Calculated properties

We ran r2SCAN+D3(BJ)-ATM on PdAsO4 [I41md] and found that its density of states within about 0.4 eV of the Fermi energy is 0.330 states/eV per atom.
We ran DFT-PBEsol on N5Ti2Zr3 [C2/m, #12] and found that its density of states within about 0.4 eV of the Fermi energy is 0.370 states/eV per atom.
We ran hybrid DFT (HSE06) on Ni3Sn2Sb [Cmcm] and found that its density of states within about 0.4 eV of the Fermi energy is 0.351 states/eV per atom.
We ran MS-PBEl on AuRu2Sc3 [P4/mmm, #123] and found that its density of states within about 0.4 eV of the Fermi energy is 0.414 states/eV per atom.
We ran BEEF-vdW on Pt substituting for Pd in Ca6Pd2Ge [P31m] (1 in 6) and found that its density of states within about 0.4 eV of the Fermi energy is 0.618 states/eV per atom.
When a neutral Pd-on-Zn antisite (next to 2 Pd and 10 Zn) in PdZn7 [Fm-3m] (32-atom cell) is calculated with hybrid DFT (HSE06), the density of states within about 0.4 eV of the Fermi energy is 0.193 states/eV per atom.
When CoNbRu5Ta [P4/mmm, #123] is calculated with BEEF-vdW, the density of states within about 0.4 eV of the Fermi energy is 1.110 states/eV per atom.
When the point defect Hg_Al (site 1 of 3) in Al3NiPt2 [P-4m2, #115] (site fraction 1/12) is calculated with DFT-PBEsol, the density of states within about 0.4 eV of the Fermi energy is 0.521 states/eV per atom.
We ran rVV10 on the point defect Bi_Te in SnTe2 [C2/m, #12] (site fraction 1/16) and found that its density of states within about 0.4 eV of the Fermi energy is 0.638 states/eV per atom.
When the point defect Au_Pd (site 4 of 4) in In2LaPd8 [P-1, #2] (site fraction 1/24) is calculated with DFT-PBEsol, the density of states within about 0.4 eV of the Fermi energy is 0.431 states/eV per atom.
We ran DFT (r2SCAN) on the point defect As_Si in Pd7Si2Sr3 [C2/m, #12] (site fraction 1/6) and found that its density of states within about 0.4 eV of the Fermi energy is 0.374 states/eV per atom.
When LaRh2 [P63/mmc] is calculated with rev-vdW-DF2, the density of states within about 0.4 eV of the Fermi energy is 0.734 states/eV per atom.